[r²SCAN] Zr4Ti2C3Sb3 (C2/c): Bader volume averaged over Zr sites = 13.6 Å³, Bader volume averaged over Ti sites = 10.2 Å³, Bader volume averaged over C sites = 15.1 Å³, Bader volume averaged over Sb sites = 28.0 Å³